DFT results

r2SCAN+U run on spinel Cu2GeO4 finished: magnetic moment = 0.0 μ_B/atom
r2SCAN+rVV10 run on face-centered cubic Cd finished: magnetic moment = 0.0 μ_B/atom
DFT-r2SCAN run on Ta5Fe6GeSb4 in #160 finished: magnetic moment = 0.1 μ_B/atom
DFT-r2SCAN run on Na4Al4Si19 in #217 finished: magnetic moment = 0.0 μ_B/atom
r2SCAN+D3 run on NaBaAsSe3 in #147 finished: magnetic moment = 0.0 μ_B/atom
r2SCAN+U+rVV10 run on Cu(BF4)F in #14 finished: magnetic moment = 0.0 μ_B/atom
r2SCAN+D4 run on AlSi3Te6 in #149 finished: magnetic moment = 0.0 μ_B/atom
DFT-r2SCAN run on GaSeCl in #58 finished: magnetic moment = 0.0 μ_B/atom
DFT-r2SCAN run on In5Sn24Sb5 in #216 finished: magnetic moment = 0.0 μ_B/atom
vdW-DF3-opt2 run on Y4In3Te9 in #166 finished: magnetic moment = 0.0 μ_B/atom
HSE06+D3 run on TeO2 in P21/c finished: magnetic moment = 0.0 μ_B/atom
DFT-r2SCAN run on CaHg2Sb2 in #141 finished: magnetic moment = 0.0 μ_B/atom